crystal; symmetry; theory; result
monoclinic Cl3SeZr; #13; the Bethe-Salpeter equation (on r2SCAN's bands); "binding energy of the lowest singlet exciton by the Bethe-Salpeter equation 1.297 eV; height of the lowest singlet exciton above the lowest triplet 241.4 meV"
Li2NiN; P6/mmm; r2SCAN+rVV10, from the optical spectrum; plasma energy of the free electrons 4.97 eV
tetragonal AgLiO4Sr2; #123; DFT-r2SCAN; "density 5.31 g/cm³; energy above competing phases -18 meV/atom; cohesive energy 4.43 eV/atom"
tetragonal BaIr2P2; #139; r2SCAN+rVV10; "share of sunlight that a flat surface absorbs 56 %; plasmonic quality −ε1/ε2 at 633 nm 0.00; reflectance at 633 nm 39 %; transmittance of daylight through a film 10 nm thick 39 %; contrast of the reflectance between polarisations at 633 nm 2 points; ratio of the second-greatest to the greatest of the three principal plasma energies 1"
orthorhombic AgInTe; #62; DFT-r2SCAN; magnetic moment 0.00 μB/atom
trigonal HTi6; #162; DFT-r2SCAN; volume 15.1 Å³/atom
BaVO3F; Pnma; DFT-r2SCAN; "density 4.19 g/cm³; energy above competing phases 50 meV/atom; cohesive energy 5.81 eV/atom"
NaPd3O4; Pm-3n; DFT-r2SCAN; root-mean-square Fermi velocity 3.52 10⁵ m/s